First-principles data

## Ga$_{2}$AlPAs$_{2}$ (#5), magnesium substitutional on gallium (next to 3 As and 1 P), 1 of 12 replaced
PET-OMat-S (machine-learned potential) results
substitutional energy: 0.2 eV